hybrid DFT (HSE06) gives Sb substituting for P (Sb_P) (next to 2 P) in HgP₂ (space group P4₃2₁2) (sublattice concentration 1/32) an energy of substitution of 0.61 eV. DFT (PBEsol) gives Cu3AgHg2Sn2Te8 (space group C2) a formation energy per atom of -0.12 eV atom⁻¹. DFT (r2SCAN) gives Si substituting for P (Si_P) in In₃GaPSb₃ (space group P1) (sublattice concentration 1/4) (remark: doubtful) an energy of substitution of 1.27 eV. DFT (PBEsol) predicts that a (001) film of PtN2 (about 12 Å thick) has an a-axis lattice constant of 4.800 Å, a b lattice parameter of 4.800 Å, an avg. NN distance rNN of 1.589 Å and an out-of-plane distance between the outermost atoms of 10.46 Å. r²SCAN+D3(BJ) predicts that a neutral vacancy on the Y sublattice (V_Y) (next to 3 As and 3 Bi) in Y₆As₂SbBi₃ (space group P1̄) (36-atom cell, chemical potentials of the pure elements) has an energy of formation of 5.09 eV. DFT (PBEsol) predicts that the (112̄0) surface plane of NaLuO₂ (space group R3̄m) (t_film = 9.9 Å) has a γ_surf of 1.57 J m⁻². r²SCAN+D3(BJ) predicts that a neutral vacancy on the Se sublattice (V_Se) (site 3 of 4) in InBi₄Se₇ (space group P3̄m1) (cell size N_atoms = 36) has a DOS within ~0.4 eV of EF of 0.282 states/eV per atom. hybrid DFT (HSE06) predicts that the (1 1 0) surface plane of BaGeP₂ (space group I4̄2d) (t_film = 5.1 Å) has a theoretical Eg (direct) of 2.164 eV. DFT (r2SCAN) predicts that the (1 0 0) surface plane of SrAu₂AgGe (space group Imm2) (t_film = 8.8 Å) has an avg. NN distance rNN of 2.679 Å, a film thickness t from the outermost nuclear positions of 7.391 Å and a minimum interatomic distance of 2.497 Å. DFT (r2SCAN) gives the (0 0 1) surface plane of CoRuP₂ (space group P2₁/m) (t_film = 17.3 Å) an avg. NN distance rNN of 2.235 Å, a film thickness t from the outermost nuclear positions of 16.46 Å and a minimum interatomic distance of 2.131 Å. DFT (r2SCAN) gives Al substituting for Os in Li2OsCl6 (space group R-3) (1 in 4) a DOS within ~0.4 eV of EF of 0.194 states/eV per atom, a spin polarisation of the electronic states near the Fermi level of -98.44 %, a M_tot per cell of 7 Bohr magnetons and a highest spin moment of any atom of 1.488 Bohr magnetons. DFT (r2SCAN) gives a neutral Sn-on-Fe antisite (Sn_Fe) in Sr₃Fe₂SnO₉ (space group P3̄) (cell size N_atoms = 45) a DOS within ~0.4 eV of EF of 0.064 states/eV per atom, a spin polarisation of the electronic states near the Fermi level of 91.08 %, a M_tot per cell of 20 Bohr magnetons and a highest spin moment of any atom of 3.369 Bohr magnetons.